r2SCAN+rVV10 run on AlN(10-10) (initially clean) + 4.3 HBr(ads) per nm², 0.93 nm² slab cell finished: mean Bader charge (added H bonded to 1 N) = 0.40 e, mean H-N bond length (added H bonded to 1 N) = 1.026 Å
r2SCAN+rVV10 run on mixed H/Br-terminated Si(100)-(2×1), made from the one-H-per-dimer-atom surface by replacing 3.4 H per nm² with Br, 1.18 nm² slab cell finished: mean Bader charge (added Br bonded to 1 Si) = -0.69 e, mean Br-Si bond length (added Br bonded to 1 Si) = 2.244 Å
r2SCAN+rVV10 run on rearranged model of free-OH-bearing amorphous SiO2 with HF adsorbed at an areal density of 5.5 nm⁻², 1.45 nm² slab cell (remark: a rebuilt layer, which a real surface needn't reach; one patch of a glass that a learned potential made) finished: mean Bader charge (added H bonded to 1 O) = 0.64 e, mean H-O bond length (added H bonded to 1 O) = 0.977 Å
r2SCAN+rVV10 run on 4H-SiC(0001), with one H on each top Si atom, after adsorbing 1.0 O per nm², 0.98 nm² slab cell (remark: on the hexagonally stacked one of this polytype's two terraces) finished: mean Bader charge (added O bonded to 1 H and 1 Si) = -1.44 e, mean O-Si bond length (added O bonded to 1 H and 1 Si) = 1.645 Å, mean O-H bond length (added O bonded to 1 H and 1 Si) = 0.960 Å
r2SCAN+rVV10 run on initially bare monoclinic ZrO2 (-111) surface at a HF coverage of 5.3 nm⁻², 1.33 nm² slab cell (remark: a rebuilt layer, which a real surface needn't reach) finished: mean Bader charge (added H bonded to 1 O) = 0.64 e, mean H-O bond length (added H bonded to 1 O) = 0.977 Å
r2SCAN+rVV10 run on originally adsorbate-free amorphous InGaZnO4 following oxygen-to-fluorine exchange (0.9 O removed per nm², 2 F added per O removed), 1.16 nm² slab cell (remark: one patch of a glass that a learned potential made) finished: mean Bader charge (added F bonded to 1 Ga, 1 In and 1 Zn, with at least one of those over 0.6 Å above it) = -0.79 e, mean F-In bond length (added F bonded to 1 Ga, 1 In and 1 Zn, with at least one of those over 0.6 Å above it) = 2.164 Å, mean F-Zn bond length (added F bonded to 1 Ga, 1 In and 1 Zn, with at least one of those over 0.6 Å above it) = 2.025 Å, mean F-Ga bond length (added F bonded to 1 Ga, 1 In and 1 Zn, with at least one of those over 0.6 Å above it) = 2.226 Å
r2SCAN+rVV10 run on initially bare wurtzite ZnO(10-10), after replacing 4.5 O per nm² by 2 Cl each, 1.34 nm² cell (remark: a rebuilt layer, which a real surface needn't reach) finished: mean Bader charge (added Cl bonded to 2 Zn) = -0.60 e, mean Cl-Zn bond length (added Cl bonded to 2 Zn) = 2.291 Å
r2SCAN+rVV10 run on initially bare Cu(111), after adsorbing 18.2 O per nm², 0.66 nm² cell (remark: a rebuilt layer, which a real surface needn't reach; r2SCAN+rVV10's magnetism here may be an artefact) finished: mean Bader charge (added O bonded to 4 Cu, with at least one of those over 0.6 Å above it) = -1.10 e, mean O-Cu bond length (added O bonded to 4 Cu, with at least one of those over 0.6 Å above it) = 1.918 Å
r2SCAN+rVV10 run on H adsorbed on clean InP(110), coverage 8.2 nm⁻², 1.47 nm² slab cell finished: mean Bader charge (added H bonded to 1 P) = -0.49 e, mean H-P bond length (added H bonded to 1 P) = 1.416 Å
r2SCAN+rVV10 run on Cl adsorbed on clean GaAs(110), coverage 17.7 nm⁻², 1.35 nm² slab cell (remark: a rebuilt layer, which a real surface needn't reach) finished: mean Bader charge (added Cl bonded to 1 Ga) = -0.58 e, mean Cl-Ga bond length (added Cl bonded to 1 Ga) = 2.159 Å
r2SCAN+rVV10 run on F adsorbed on clean RuAl(110), coverage 4.0 nm⁻², 1.00 nm² slab cell (remark: a rebuilt layer, which a real surface needn't reach; r2SCAN+rVV10's magnetism here may be an artefact) finished: mean Bader charge (added F bonded to 2 Al, with at least one of those over 0.6 Å above it) = -0.95 e, mean F-Al bond length (added F bonded to 2 Al, with at least one of those over 0.6 Å above it) = 1.832 Å
r2SCAN+rVV10 run on hydroxyl-terminated bixbyite Y2O3(111) (3.1 bridging OH nm⁻²) with an additional 0.5 HF nm⁻² adsorbed, 1.94 nm² slab cell finished: mean Bader charge (added H bonded to 1 O) = 0.55 e, mean H-O bond length (added H bonded to 1 O) = 0.963 Å